Computed values

AlNi<sub>2</sub>Si (I4/mmm) was studied in DFT-PBE, where its formation energy from the elements equals -0.53 eV atom⁻¹.
Within r2SCAN+D4, GeH<sub>2</sub>Br<sub>2</sub> (C2/c) is found to have a mass density of 3.10 g cm⁻³ and a decomposition energy (negative if stable) of 27 meV/atom.